Within HSEsol, InVO$_4$ (indium vanadate) (Cmcm, #63) is found to have a theoretical minimum direct energy gap of 4.88 eV.
zinc-blende BeS (F-43m) was studied in revPBE+D3, where its theoretical minimum direct energy gap equals 5.68 eV.